Computed values

1. lutetium metaphosphate (LuP3O9) (Cc): r²SCAN number of 2p electrons per oxygen atom in filled states 5.0, normalized first moment of the occupied O 2p projected density of states about the VBM -2.81 eV
2. calcium diazenide (CaN2) (C2/c): r²SCAN minimum N–N interatomic distance 1.25 Å, closest Ca–N contact distance 2.31 Å